| Crystal | System | Theory | Remark | Result |
|---|---|---|---|---|
| gaseous Pt(OH)(acac) | name: (acetylacetonato)(hydroxo)platinum | binary-encounter-Bethe (BEB) theory on G0W0 levels//ωB97X-D3(BJ) | not checked against measurements | peak total electron-impact ionization cross section 25.3 Å²; electron energy at the peak of the ionization cross section 80 eV |
| gaseous SiF3(dmp) | name: (3-dimethylaminopropyl)trifluorosilane | binary-encounter-Bethe (BEB) theory on G0W0 levels//ωB97X-D3(BJ) | this method missed its lab check | peak total electron-impact ionization cross section 21.5 Å² |
| gaseous CoCl(CO)3 | name: tricarbonylchlorocobalt | binary-encounter-Bethe (BEB) theory on G0W0 levels//ωB97X-D3(BJ) | not checked against measurements; a ground state's spin is unsure | peak total electron-impact ionization cross section 15.4 Å²; electron energy at the peak of the ionization cross section 98 eV |
| gaseous InEtCl | name: chloro(ethyl)indium | binary-encounter-Bethe (BEB) theory on G0W0 levels//ωB97X-D3(BJ) | this method missed its lab check | peak total electron-impact ionization cross section 14.4 Å² |
| gaseous GaH2(NHMe) | name: dihydrido(methylamido)gallium | binary-encounter-Bethe (BEB) theory on G0W0 levels//ωB97X-D3(BJ) | this method missed its lab check | peak total electron-impact ionization cross section 9.66 Å² |
| gaseous YO | name: yttrium monoxide | binary-encounter-Bethe (BEB) theory on G0W0 levels//ωB97X-D3(BJ) | not checked against measurements | peak total electron-impact ionization cross section 7.84 Å²; electron energy at the peak of the ionization cross section 62 eV |
| gaseous Cu(OiPr) | name: isopropoxocopper | binary-encounter-Bethe (BEB) theory on G0W0 levels//ωB97X-D3(BJ) | not checked against measurements | peak total electron-impact ionization cross section 14.8 Å²; electron energy at the peak of the ionization cross section 88 eV |
| gaseous IrH(CO) | name: carbonylhydridoiridium | binary-encounter-Bethe (BEB) theory on G0W0 levels//ωB97X-D3(BJ) | not checked against measurements | peak total electron-impact ionization cross section 11.3 Å²; electron energy at the peak of the ionization cross section 72 eV |
| gaseous WCp(CO)2 | name: dicarbonyl(cyclopentadienyl)tungsten | binary-encounter-Bethe (BEB) theory on G0W0 levels//ωB97X-D3(BJ) | not checked against measurements; a ground state's spin is unsure | peak total electron-impact ionization cross section 24.1 Å²; electron energy at the peak of the ionization cross section 74 eV |
| gaseous SiH3(nPr) | name: propylsilane | binary-encounter-Bethe (BEB) theory on G0W0 levels//ωB97X-D3(BJ) | this method missed its lab check | peak total electron-impact ionization cross section 13.4 Å² |
| gaseous Sc(NH2)(NEtMe)2 | name: amidobis(ethylmethylamido)scandium | binary-encounter-Bethe (BEB) theory on G0W0 levels//ωB97X-D3(BJ) | not checked against measurements | peak total electron-impact ionization cross section 30.9 Å²; electron energy at the peak of the ionization cross section 72 eV |
| gaseous Si(vinyl)Cl2 | name: dichloro(vinyl)silicon | binary-encounter-Bethe (BEB) theory on Hartree-Fock orbitals with an ωB97M-V threshold | this method missed its lab check | peak total electron-impact ionization cross section 13.7 Å² |
| gaseous SnH2Et2 | name: diethyldihydridotin | binary-encounter-Bethe (BEB) theory on G0W0 levels//ωB97X-D3(BJ) | this method missed its lab check | peak total electron-impact ionization cross section 17.4 Å² |
| gaseous IrCl3(OH) | name: trichloro(hydroxo)iridium | binary-encounter-Bethe (BEB) theory on G0W0 levels//ωB97X-D3(BJ) | not checked against measurements | peak total electron-impact ionization cross section 17.7 Å²; electron energy at the peak of the ionization cross section 74 eV |
| gaseous AgO | name: silver monoxide | binary-encounter-Bethe (BEB) theory on G0W0 levels//ωB97X-D3(BJ) | not checked against measurements | peak total electron-impact ionization cross section 7.74 Å²; electron energy at the peak of the ionization cross section 88 eV |
| gaseous MoCl2(OMe) | name: dichloro(methoxo)molybdenum | binary-encounter-Bethe (BEB) theory on G0W0 levels//ωB97X-D3(BJ) | not checked against measurements | peak total electron-impact ionization cross section 16.9 Å²; electron energy at the peak of the ionization cross section 73 eV |